Relaxed structures from a DFT study of Pd on Ag's site at the 1/2⟨110⟩ edge dislocation in Ag (Fm-3m)

They can include metastable forms and reference structures, such as a clean host or a free molecule. Learned potentials proposed many of the starting structures, and made any amorphous part.

The defect in the dipole's cell (Ag743Pd), relaxed in PBEsol with the first 506 atoms held:
744
Lattice="44.7243 0 0 0.0742 28.0606 2.4825 0 0 9.93" pbc="T T T"
Ag 2.851 1.278 0.74
Ag 17.828 1.309 0.727
Ag 5.831 1.37 0.713
Ag 8.823 1.406 0.7
Ag 11.834 1.407 0.698
Ag 14.84 1.382 0.706
Ag 21.371 8.113 0.733
Ag 26.768 0.944 0.816
Ag 29.738 0.881 0.825
Ag 32.713 0.858 0.827
Ag 23.794 1.052 0.793
Ag 20.813 1.187 0.76
Ag 2.205 8.219 0.763
Ag 18.615 8.267 0.823
Ag 4.942 8.344 0.886
Ag 15.89 8.344 0.969
Ag 7.666 8.354 1.034
Ag 10.408 8.318 1.119
Ag 13.159 8.323 1.093
Ag 7.291 3.689 1.427
Ag 10.323 3.689 1.405
Ag 13.361 3.683 1.412
Ag 16.388 3.652 1.448
Ag 22.384 3.413 1.539
Ag 1.283 3.509 1.516
Ag 19.396 3.549 1.497
Ag 4.277 3.631 1.471
Ag 28.517 10.221 1.529
Ag 31.339 10.193 1.513
Ag 34.165 10.188 1.512
Ag 28.304 3.215 1.581
Ag 31.247 3.175 1.585
Ag 34.188 3.17 1.587
Ag 37.128 3.201 1.586
Ag 25.353 3.294 1.567
Ag 40.073 3.27 1.574
Ag 43.03 3.377 1.551
Ag 25.702 10.288 1.553
Ag 22.903 10.407 1.585
Ag 20.121 10.562 1.635
Ag 25.831 17.373 1.585
Ag 3.462 10.659 1.667
Ag 6.243 10.733 1.748
Ag 17.342 10.686 1.708
Ag 23.053 17.515 1.652
Ag 20.268 17.665 1.696
Ag 14.646 17.824 1.748
Ag 17.464 17.769 1.726
Ag 9.02 10.729 1.817
Ag 11.79 10.718 1.832
Ag 14.562 10.723 1.789
Ag 8.997 17.844 1.758
Ag 11.822 17.844 1.761
Ag 8.808 5.973 2.09
Ag 11.844 5.965 2.076
Ag 14.892 5.957 2.115
Ag 17.975 5.896 2.209
Ag 5.738 5.956 2.161
Ag 41.464 5.625 2.344
Ag 23.972 5.651 2.331
Ag 44.409 5.737 2.311
Ag 21.005 5.773 2.288
Ag 2.676 5.865 2.253
Ag 27.299 19.698 2.344
Ag 29.819 5.511 2.363
Ag 32.726 5.492 2.366
Ag 35.631 5.503 2.367
Ag 38.542 5.545 2.361
Ag 26.904 5.562 2.354
Ag 27.154 12.611 2.386
Ag 29.958 12.569 2.353
Ag 24.356 12.707 2.422
Ag 7.437 27.154 2.445
Ag 10.408 27.176 2.444
Ag 13.383 27.163 2.445
Ag 21.567 12.853 2.458
Ag 18.78 12.996 2.5
Ag 24.57 19.807 2.48
Ag 25.29 26.754 2.535
Ag 22.306 26.885 2.501
Ag 19.326 27.015 2.471
Ag 16.354 27.112 2.452
Ag 7.614 13.105 2.576
Ag 10.404 13.104 2.605
Ag 13.193 13.098 2.594
Ag 15.985 13.076 2.55
Ag 21.801 19.961 2.551
Ag 18.983 20.08 2.573
Ag 10.413 20.203 2.584
Ag 13.275 20.193 2.583
Ag 16.134 20.155 2.579
Ag 31.277 26.631 2.572
Ag 28.276 26.666 2.561
Ag 4.34 1.331 3.207
Ag 19.32 1.252 3.226
Ag 7.325 1.394 3.187
Ag 10.328 1.41 3.181
Ag 13.339 1.399 3.183
Ag 16.335 1.353 3.197
Ag 31.307 7.837 3.17
Ag 34.17 7.833 3.171
Ag 25.595 7.933 3.179
Ag 28.447 7.867 3.174
Ag 37.033 7.854 3.174
Ag 39.893 7.911 3.177
Ag 22.768 8.042 3.195
Ag 42.737 8.008 3.181
Ag 0.821 8.142 3.21
Ag 28.582 14.949 3.192
Ag 25.787 15.014 3.243
Ag 28.253 0.907 3.305
Ag 31.225 0.865 3.309
Ag 25.282 0.993 3.289
Ag 22.304 1.118 3.26
Ag 19.987 8.192 3.252
Ag 3.578 8.291 3.299
Ag 22.998 15.146 3.287
Ag 20.211 15.298 3.324
Ag 17.251 8.322 3.375
Ag 6.304 8.363 3.445
Ag 17.415 15.407 3.36
Ag 9.004 15.478 3.409
Ag 11.808 15.476 3.415
Ag 14.612 15.46 3.395
Ag 20.63 22.358 3.43
Ag 8.961 22.537 3.387
Ag 11.866 22.54 3.388
Ag 14.774 22.515 3.392
Ag 17.692 22.455 3.404
Ag 14.527 8.338 3.522
Ag 23.609 22.231 3.481
Ag 9.034 8.334 3.572
Ag 11.785 8.315 3.603
Ag 26.657 22.117 3.568
Ag 29.737 22.073 3.653
Ag 5.781 3.67 3.93
Ag 8.806 3.692 3.894
Ag 11.843 3.686 3.887
Ag 14.876 3.675 3.91
Ag 23.871 3.349 4.037
Ag 41.549 3.32 4.047
Ag 44.516 3.442 4.017
Ag 20.892 3.481 4.002
Ag 2.778 3.575 3.977
Ag 17.894 3.609 3.955
Ag 27.108 10.249 4.022
Ag 29.928 10.204 4.002
Ag 32.752 10.188 3.993
Ag 24.3 10.341 4.05
Ag 27.222 17.332 4.026
Ag 26.83 3.249 4.058
Ag 29.776 3.19 4.066
Ag 32.718 3.168 4.068
Ag 35.658 3.181 4.069
Ag 38.599 3.23 4.064
Ag 21.511 10.482 4.09
Ag 24.442 17.438 4.104
Ag 18.733 10.634 4.151
Ag 4.852 10.708 4.189
Ag 15.952 10.715 4.233
Ag 21.663 17.594 4.159
Ag 18.868 17.723 4.195
Ag 7.584 17.835 4.234
Ag 10.41 17.846 4.244
Ag 13.234 17.837 4.239
Ag 16.056 17.802 4.22
Ag 22.225 24.591 4.223
Ag 19.252 24.716 4.192
Ag 7.472 24.844 4.168
Ag 16.298 24.805 4.175
Ag 10.412 24.866 4.168
Ag 13.353 24.854 4.169
Ag 7.633 10.738 4.27
Ag 10.406 10.721 4.314
Ag 13.175 10.72 4.3
Ag 28.23 24.369 4.316
Ag 25.218 24.456 4.268
Ag 16.433 5.937 4.64
Ag 7.278 5.972 4.6
Ag 10.327 5.968 4.559
Ag 13.363 5.963 4.571
Ag 19.499 5.839 4.736
Ag 4.199 5.92 4.693
Ag 28.363 5.532 4.842
Ag 31.273 5.498 4.847
Ag 34.178 5.494 4.849
Ag 37.086 5.52 4.848
Ag 25.441 5.602 4.827
Ag 40.001 5.581 4.837
Ag 22.495 5.708 4.795
Ag 42.932 5.678 4.812
Ag 1.173 5.801 4.769
Ag 31.359 12.56 4.825
Ag 28.661 19.69 4.751
Ag 28.556 12.584 4.85
Ag 25.754 12.651 4.886
Ag 22.96 12.776 4.922
Ag 25.937 19.738 4.901
Ag 5.954 27.127 4.931
Ag 14.869 27.143 4.93
Ag 17.839 27.069 4.942
Ag 8.922 27.17 4.926
Ag 11.896 27.174 4.927
Ag 20.174 12.93 4.96
Ag 17.383 13.045 5.007
Ag 6.216 13.094 5.035
Ag 23.192 19.886 5.006
Ag 20.397 20.026 5.048
Ag 26.782 26.703 5.033
Ag 23.798 26.817 5.001
Ag 20.815 26.952 4.968
Ag 9.01 13.107 5.078
Ag 11.798 13.101 5.087
Ag 14.588 13.092 5.058
Ag 17.561 20.123 5.059
Ag 8.981 20.199 5.065
Ag 11.844 20.201 5.067
Ag 14.705 20.178 5.064
Ag 29.774 26.643 5.051
Ag 20.813 1.187 5.725
Ag 2.851 1.278 5.705
Ag 17.828 1.309 5.692
Ag 5.831 1.37 5.678
Ag 8.823 1.406 5.665
Ag 11.834 1.407 5.663
Ag 14.84 1.382 5.671
Ag 29.877 7.848 5.654
Ag 32.739 7.832 5.652
Ag 35.602 7.84 5.655
Ag 27.019 7.895 5.659
Ag 38.464 7.878 5.658
Ag 24.177 7.982 5.667
Ag 41.318 7.954 5.66
Ag 21.371 8.113 5.698
Ag 44.147 8.07 5.673
Ag 2.206 8.219 5.728
Ag 29.979 14.938 5.652
Ag 27.184 14.973 5.7
Ag 24.391 15.073 5.749
Ag 26.768 0.944 5.781
Ag 29.738 0.881 5.79
Ag 32.713 0.858 5.792
Ag 23.794 1.052 5.758
Ag 18.615 8.267 5.788
Ag 21.605 15.224 5.789
Ag 18.814 15.36 5.824
Ag 4.942 8.344 5.851
Ag 15.89 8.344 5.934
Ag 16.013 15.44 5.86
Ag 7.601 15.472 5.88
Ag 10.407 15.479 5.898
Ag 13.21 15.471 5.89
Ag 22.113 22.297 5.934
Ag 19.157 22.411 5.897
Ag 7.507 22.523 5.871
Ag 10.414 22.542 5.87
Ag 13.32 22.531 5.872
Ag 16.231 22.489 5.879
Ag 7.666 8.354 5.999
Ag 25.123 22.168 6.002
Ag 10.408 8.318 6.084
Ag 13.159 8.323 6.058
Ag 28.201 22.086 6.099
Ag 4.277 3.631 6.436
Ag 7.291 3.689 6.392
Ag 10.324 3.689 6.37
Ag 13.361 3.683 6.378
Ag 16.388 3.652 6.413
Ag 28.304 3.215 6.546
Ag 25.353 3.294 6.532
Ag 40.073 3.27 6.54
Ag 22.384 3.413 6.504
Ag 43.03 3.377 6.516
Ag 1.283 3.509 6.481
Ag 19.396 3.549 6.462
Ag 28.517 10.221 6.494
Ag 31.34 10.193 6.478
Ag 34.165 10.188 6.477
Ag 25.702 10.289 6.518
Ag 28.612 17.314 6.467
Ag 25.831 17.373 6.55
Ag 31.247 3.175 6.55
Ag 34.188 3.17 6.552
Ag 37.128 3.201 6.55
Ag 22.903 10.407 6.55
Ag 20.121 10.562 6.6
Ag 3.462 10.659 6.632
Ag 23.053 17.515 6.617
Ag 8.942 24.859 6.65
Ag 6.243 10.733 6.713
Ag 17.343 10.687 6.673
Ag 20.268 17.665 6.661
Ag 8.997 17.844 6.723
Ag 11.822 17.844 6.725
Ag 14.646 17.824 6.713
Ag 17.464 17.769 6.691
Ag 23.719 24.522 6.727
Ag 20.736 24.657 6.689
Ag 14.825 24.834 6.654
Ag 17.773 24.765 6.664
Ag 11.883 24.864 6.651
Ag 9.02 10.73 6.781
Ag 11.79 10.718 6.797
Ag 14.563 10.723 6.754
Ag 26.722 24.403 6.775
Ag 29.744 24.354 6.817
Ag 11.843 5.965 7.041
Ag 5.738 5.956 7.126
Ag 8.807 5.973 7.055
Ag 14.893 5.957 7.08
Ag 2.676 5.865 7.218
Ag 17.974 5.896 7.174
Ag 29.819 5.511 7.328
Ag 32.726 5.492 7.331
Ag 35.631 5.503 7.332
Ag 38.542 5.546 7.326
Ag 26.904 5.562 7.319
Ag 41.464 5.625 7.309
Ag 23.972 5.651 7.296
Ag 44.409 5.737 7.276
Ag 21.005 5.773 7.252
Ag 29.958 12.569 7.318
Ag 27.299 19.698 7.309
Ag 27.154 12.611 7.351
Ag 24.356 12.707 7.386
Ag 21.567 12.853 7.423
Ag 24.57 19.807 7.445
Ag 19.326 27.015 7.436
Ag 16.354 27.112 7.416
Ag 7.437 27.154 7.41
Ag 10.408 27.176 7.409
Ag 13.383 27.163 7.411
Ag 18.78 12.996 7.465
Ag 7.614 13.105 7.541
Ag 15.985 13.076 7.515
Ag 21.801 19.961 7.516
Ag 18.983 20.08 7.538
Ag 10.413 20.203 7.549
Ag 13.275 20.193 7.548
Ag 16.134 20.155 7.544
Ag 31.277 26.631 7.537
Ag 28.276 26.666 7.526
Ag 25.29 26.754 7.5
Ag 22.306 26.885 7.466
Ag 10.404 13.104 7.57
Ag 13.192 13.098 7.559
Ag 10.327 1.41 8.146
Ag 13.339 1.398 8.148
Ag 31.307 7.837 8.135
Ag 34.17 7.833 8.136
Ag 25.595 7.933 8.144
Ag 28.447 7.867 8.139
Ag 37.033 7.854 8.139
Ag 39.893 7.911 8.141
Ag 42.737 8.008 8.146
Ag 22.304 1.118 8.225
Ag 4.34 1.331 8.172
Ag 19.32 1.252 8.191
Ag 7.325 1.394 8.152
Ag 16.335 1.353 8.162
Ag 22.768 8.043 8.16
Ag 0.821 8.142 8.175
Ag 19.987 8.192 8.217
Ag 28.582 14.949 8.157
Ag 25.787 15.014 8.208
Ag 28.253 0.907 8.27
Ag 31.225 0.865 8.274
Ag 25.282 0.993 8.254
Ag 3.578 8.291 8.264
Ag 17.251 8.322 8.34
Ag 22.998 15.146 8.252
Ag 20.211 15.298 8.289
Ag 17.414 15.407 8.325
Ag 6.304 8.363 8.41
Ag 9.004 15.478 8.374
Ag 11.808 15.476 8.38
Ag 14.612 15.46 8.36
Ag 23.609 22.231 8.445
Ag 20.63 22.358 8.395
Ag 8.961 22.537 8.352
Ag 11.866 22.54 8.353
Ag 14.774 22.515 8.357
Ag 17.692 22.455 8.369
Ag 9.034 8.333 8.537
Ag 14.527 8.338 8.487
Ag 26.657 22.117 8.533
Ag 11.785 8.315 8.568
Ag 29.736 22.073 8.618
Ag 2.778 3.575 8.942
Ag 17.894 3.609 8.92
Ag 5.782 3.67 8.895
Ag 8.805 3.692 8.86
Ag 11.843 3.686 8.852
Ag 14.877 3.675 8.874
Ag 26.83 3.249 9.023
Ag 29.776 3.19 9.031
Ag 32.718 3.168 9.033
Ag 35.658 3.181 9.034
Ag 38.599 3.23 9.029
Ag 23.871 3.349 9.002
Ag 41.55 3.319 9.012
Ag 44.516 3.442 8.982
Ag 20.893 3.481 8.967
Ag 27.108 10.249 8.987
Ag 29.928 10.204 8.967
Ag 32.752 10.188 8.958
Ag 24.3 10.341 9.015
Ag 27.222 17.332 8.99
Ag 21.51 10.483 9.055
Ag 18.732 10.634 9.116
Ag 24.442 17.438 9.068
Ag 21.663 17.594 9.123
Ag 7.472 24.844 9.133
Ag 16.298 24.805 9.14
Ag 10.413 24.866 9.133
Ag 13.353 24.854 9.134
Ag 4.852 10.708 9.154
Ag 7.633 10.737 9.235
Ag 15.952 10.715 9.198
Ag 18.868 17.723 9.159
Ag 7.584 17.835 9.198
Ag 10.41 17.847 9.208
Ag 13.234 17.837 9.203
Ag 16.056 17.802 9.184
Ag 25.218 24.456 9.233
Ag 22.225 24.591 9.188
Ag 19.252 24.716 9.157
Ag 10.405 10.721 9.279
Ag 13.175 10.721 9.265
Ag 28.231 24.369 9.281
Ag 10.328 5.968 9.524
Ag 13.363 5.963 9.535
Ag 16.434 5.937 9.606
Ag 7.278 5.973 9.566
Ag 1.173 5.801 9.734
Ag 19.5 5.839 9.701
Ag 4.199 5.92 9.658
Ag 28.661 19.69 9.715
Ag 28.363 5.532 9.807
Ag 31.273 5.498 9.812
Ag 34.178 5.494 9.814
Ag 37.086 5.52 9.813
Ag 25.441 5.602 9.792
Ag 40.001 5.581 9.802
Ag 22.495 5.708 9.76
Ag 42.932 5.678 9.777
Ag 28.556 12.584 9.816
Ag 31.36 12.56 9.79
Ag 25.754 12.651 9.851
Ag 22.961 12.776 9.887
Ag 20.174 12.93 9.925
Ag 25.937 19.739 9.865
Ag 20.815 26.952 9.932
Ag 5.954 27.127 9.895
Ag 14.869 27.143 9.894
Ag 17.839 27.069 9.906
Ag 8.921 27.17 9.89
Ag 11.896 27.174 9.892
Ag 17.383 13.045 9.972
Ag 6.216 13.094 10
Ag 9.01 13.106 10.043
Ag 14.588 13.092 10.023
Ag 23.192 19.886 9.97
Ag 20.397 20.026 10.012
Ag 17.561 20.123 10.023
Ag 8.981 20.199 10.029
Ag 11.844 20.201 10.031
Ag 14.705 20.178 10.028
Ag 29.774 26.643 10.015
Ag 26.782 26.703 9.997
Ag 23.798 26.817 9.965
Ag 11.798 13.101 10.052
Ag 29.877 7.848 10.619
Ag 32.739 7.832 10.617
Ag 35.602 7.84 10.62
Ag 27.019 7.895 10.624
Ag 38.464 7.878 10.623
Ag 24.177 7.982 10.632
Ag 41.318 7.954 10.625
Ag 44.147 8.07 10.638
Ag 29.979 14.938 10.616
Ag 27.184 14.973 10.664
Ag 24.391 15.073 10.713
Ag 21.605 15.224 10.753
Ag 16.014 15.439 10.824
Ag 18.814 15.36 10.788
Ag 7.601 15.472 10.844
Ag 7.507 22.523 10.835
Ag 10.414 22.542 10.834
Ag 13.32 22.531 10.836
Ag 16.231 22.489 10.843
Ag 10.406 15.479 10.862
Ag 13.21 15.471 10.854
Ag 22.113 22.297 10.898
Ag 19.158 22.411 10.861
Ag 25.123 22.168 10.966
Ag 28.2 22.085 11.064
Ag 28.612 17.314 11.432
Ag 14.825 24.834 11.618
Ag 17.773 24.765 11.628
Ag 8.943 24.859 11.614
Ag 11.883 24.864 11.615
Ag 26.722 24.403 11.739
Ag 23.719 24.522 11.691
Ag 20.736 24.657 11.653
Ag 29.744 24.354 11.781
Ag 35.687 0.87 0.828
Ag 38.653 0.921 0.822
Ag 41.619 1.018 0.802
Ag 44.594 1.147 0.772
Ag 36.991 10.207 1.524
Ag 39.813 10.264 1.542
Ag 42.62 10.369 1.565
Ag 0.684 10.514 1.605
Ag 39.719 17.359 1.587
Ag 42.482 17.498 1.655
Ag 0.546 17.633 1.698
Ag 3.35 17.749 1.724
Ag 6.17 17.817 1.743
Ag 32.777 19.719 2.146
Ag 30.027 19.702 2.204
Ag 35.529 19.692 2.204
Ag 32.762 12.556 2.338
Ag 35.566 12.559 2.349
Ag 38.26 19.677 2.348
Ag 38.372 12.591 2.377
Ag 41.174 12.678 2.409
Ag 43.964 12.813 2.442
Ag 2.026 12.96 2.481
Ag 4.818 13.067 2.527
Pd 40.972 19.762 2.482
Ag 40.27 26.721 2.542
Ag 43.248 26.844 2.51
Ag 1.503 26.981 2.479
Ag 4.472 27.089 2.455
Ag 43.724 19.927 2.554
Ag 1.828 20.052 2.575
Ag 4.684 20.139 2.578
Ag 7.548 20.187 2.58
Ag 34.291 26.624 2.573
Ag 37.29 26.646 2.564
Ag 1.36 1.214 3.238
Ag 31.374 14.934 3.154
Ag 34.162 14.929 3.152
Ag 36.954 14.933 3.187
Ag 39.75 14.99 3.235
Ag 34.202 0.858 3.31
Ag 37.17 0.889 3.309
Ag 40.135 0.965 3.296
Ag 43.106 1.081 3.27
Ag 42.539 15.114 3.279
Ag 0.602 15.261 3.318
Ag 3.395 15.386 3.351
Ag 6.198 15.456 3.383
Ag 0.191 22.322 3.432
Ag 3.131 22.429 3.404
Ag 6.051 22.501 3.39
Ag 41.932 22.173 3.475
Ag 38.914 22.084 3.562
Ag 32.779 22.068 3.679
Ag 35.82 22.06 3.654
Ag 32.773 17.316 3.92
Ag 35.543 17.3 3.948
Ag 35.578 10.194 3.999
Ag 38.403 10.229 4.014
Ag 41.218 10.311 4.035
Ag 30.002 17.311 3.95
Ag 38.321 17.308 4.024
Ag 44.016 10.437 4.064
Ag 2.073 10.59 4.115
Ag 41.1 17.42 4.092
Ag 43.88 17.558 4.159
Ag 1.948 17.695 4.194
Ag 4.759 17.789 4.216
Ag 43.32 24.545 4.228
Ag 1.573 24.682 4.196
Ag 4.528 24.783 4.175
Ag 31.262 24.349 4.346
Ag 34.301 24.343 4.346
Ag 37.337 24.344 4.316
Ag 40.341 24.421 4.275
Ag 31.399 19.716 4.644
Ag 34.153 19.711 4.643
Ag 36.891 19.672 4.75
Ag 34.163 12.555 4.823
Ag 36.969 12.568 4.845
Ag 39.774 12.625 4.876
Ag 42.57 12.739 4.907
Ag 0.633 12.886 4.944
Ag 39.614 19.713 4.887
Ag 2.988 27.038 4.947
Ag 3.421 13.022 4.986
Ag 42.344 19.847 4.996
Ag 38.781 26.677 5.038
Ag 41.76 26.781 5.009
Ag 44.736 26.912 4.974
Ag 0.416 19.992 5.051
Ag 3.256 20.1 5.059
Ag 6.116 20.168 5.061
Ag 32.784 26.625 5.055
Ag 35.795 26.628 5.051
Ag 32.768 14.932 5.631
Ag 35.557 14.927 5.649
Ag 44.595 1.148 5.737
Ag 38.352 14.951 5.693
Ag 41.146 15.046 5.737
Ag 35.687 0.87 5.793
Ag 38.652 0.922 5.787
Ag 41.619 1.019 5.767
Ag 43.933 15.184 5.782
Ag 1.997 15.329 5.818
Ag 4.796 15.429 5.849
Ag 43.431 22.257 5.935
Ag 1.664 22.379 5.897
Ag 4.593 22.47 5.877
Ag 40.427 22.134 6.009
Ag 37.358 22.065 6.099
Ag 31.262 22.07 6.155
Ag 34.297 22.063 6.155
Ag 31.387 17.315 6.41
Ag 34.157 17.31 6.41
Ag 36.991 10.207 6.489
Ag 39.812 10.263 6.507
Ag 42.62 10.368 6.53
Ag 36.932 17.296 6.464
Ag 39.713 17.348 6.542
Ag 0.684 10.513 6.57
Ag 42.49 17.481 6.613
Ag 0.549 17.631 6.662
Ag 3.352 17.748 6.69
Ag 6.171 17.817 6.708
Ag 41.834 24.486 6.736
Ag 0.089 24.62 6.692
Ag 3.052 24.737 6.666
Ag 6.001 24.818 6.652
Ag 32.782 24.346 6.832
Ag 35.818 24.341 6.818
Ag 38.837 24.376 6.782
Ag 32.776 19.719 7.112
Ag 30.027 19.702 7.169
Ag 35.525 19.692 7.167
Ag 32.762 12.556 7.303
Ag 35.566 12.558 7.315
Ag 38.372 12.59 7.343
Ag 38.253 19.675 7.306
Ag 41.174 12.676 7.373
Ag 43.964 12.811 7.407
Ag 2.026 12.96 7.447
Ag 40.976 19.774 7.449
Ag 1.502 26.98 7.442
Ag 4.471 27.088 7.419
Ag 4.818 13.067 7.493
Ag 43.737 19.926 7.52
Ag 1.834 20.052 7.54
Ag 4.686 20.14 7.543
Ag 7.549 20.187 7.546
Ag 34.29 26.624 7.537
Ag 37.289 26.647 7.53
Ag 40.27 26.723 7.509
Ag 43.249 26.847 7.475
Ag 31.375 14.934 8.119
Ag 34.163 14.929 8.118
Ag 43.105 1.08 8.235
Ag 1.361 1.216 8.204
Ag 36.955 14.933 8.152
Ag 39.751 14.987 8.199
Ag 42.54 15.109 8.244
Ag 34.201 0.86 8.275
Ag 37.17 0.89 8.274
Ag 40.135 0.964 8.261
Ag 0.601 15.261 8.284
Ag 3.394 15.387 8.316
Ag 6.198 15.457 8.348
Ag 0.195 22.324 8.396
Ag 3.132 22.43 8.367
Ag 6.052 22.501 8.355
Ag 38.897 22.085 8.541
Ag 41.943 22.195 8.452
Ag 32.779 22.068 8.643
Ag 35.82 22.06 8.619
Ag 30.002 17.311 8.915
Ag 32.773 17.316 8.885
Ag 35.545 17.301 8.914
Ag 35.578 10.195 8.964
Ag 38.403 10.23 8.98
Ag 41.218 10.31 9
Ag 44.016 10.438 9.03
Ag 38.325 17.311 8.987
Ag 2.073 10.592 9.081
Ag 41.102 17.406 9.064
Ag 43.877 17.561 9.125
Ag 4.529 24.783 9.14
Ag 1.946 17.697 9.16
Ag 4.759 17.789 9.182
Ag 40.338 24.418 9.244
Ag 43.329 24.555 9.195
Ag 1.575 24.684 9.16
Ag 31.262 24.349 9.31
Ag 34.3 24.343 9.312
Ag 37.329 24.348 9.285
Ag 31.399 19.716 9.609
Ag 34.153 19.711 9.608
Ag 36.892 19.674 9.714
Ag 34.164 12.556 9.788
Ag 36.97 12.57 9.811
Ag 39.774 12.626 9.841
Ag 42.57 12.739 9.873
Ag 0.631 12.89 9.91
Ag 39.615 19.705 9.881
Ag 44.74 26.916 9.941
Ag 2.988 27.039 9.912
Ag 3.421 13.022 9.951
Ag 42.345 19.855 9.99
Ag 0.417 19.995 10.017
Ag 3.257 20.101 10.025
Ag 6.116 20.168 10.026
Ag 32.784 26.625 10.02
Ag 35.792 26.63 10.018
Ag 38.78 26.677 10.002
Ag 41.759 26.78 9.974
Ag 32.769 14.932 10.596
Ag 35.559 14.929 10.614
Ag 38.356 14.957 10.66
Ag 41.146 15.045 10.706
Ag 43.929 15.194 10.749
Ag 1.996 15.33 10.783
Ag 4.795 15.429 10.814
Ag 4.593 22.47 10.842
Ag 43.442 22.263 10.901
Ag 1.668 22.382 10.863
Ag 40.44 22.113 10.979
Ag 31.262 22.07 11.12
Ag 34.296 22.063 11.121
Ag 37.354 22.064 11.068
Ag 31.388 17.315 11.375
Ag 34.159 17.31 11.374
Ag 36.936 17.3 11.431
Ag 3.054 24.738 11.631
Ag 6.002 24.818 11.617
Ag 38.84 24.372 11.742
Ag 41.834 24.479 11.698
Ag 0.092 24.622 11.66
Ag 32.781 24.346 11.797
Ag 35.818 24.341 11.784
